Computed values

Within DFT-r2SCAN, the (0 1 1) face of CaSi6N8 (Imm2) (remark: may be polar) is found to have a surface energy γ of 2.35 J/m^2.
The (001) surface of LaPd2Al2 (P4/nmm) was studied in DFT-r2SCAN, where its surface energy γ equals 1.31 J/m^2.
Within DFT-r2SCAN, the (3 2 0) face of orthorhombic BeSiN2 (remark: may be polar) is found to have a surface energy γ of 2.80 J/m^2.
In the lab, CaF2 (fluorite, Fm-3m) shows a surface energy of 0.45 J/m² (controlled cleavage). The (1 1 0) face of fluorite CaF2 was studied in DFT-r2SCAN, where its surface energy γ equals 0.66 J/m^2.
Within DFT-r2SCAN, the (1 1 1) face of AcOF (F-43m) (remark: may be polar) is found to have a surface energy γ of 0.99 J/m^2.
The (411) surface of Ti4NbGe3 (I4/mcm) was studied in DFT-r2SCAN, where its surface energy γ equals 1.99 J/m^2.
The (1 1 0) face of In4Te (I4/m) was studied in r²SCAN+rVV10, where its surface energy γ equals 0.44 J/m^2.
Within r²SCAN+rVV10, the (101) surface of CuGaTeS (I212121) is found to have a surface energy γ of 0.49 J/m^2.
The (1 0 -1) face of Ba5YO6 (C2/m) was studied in r²SCAN+rVV10, where its surface energy γ equals 0.55 J/m^2.
The (001) surface of SrBiBS4 (C2/m) was studied in r²SCAN+rVV10, where its surface energy γ equals 0.26 J/m^2.
The (112) surface of LaRhIn5 (P4/mmm) was studied in DFT-r2SCAN, where its surface energy γ equals 0.90 J/m^2.
Within DFT-r2SCAN, the (0001) face of ecandrewsite (ZnTiO3) is found to have a surface energy γ of 0.73 J/m^2.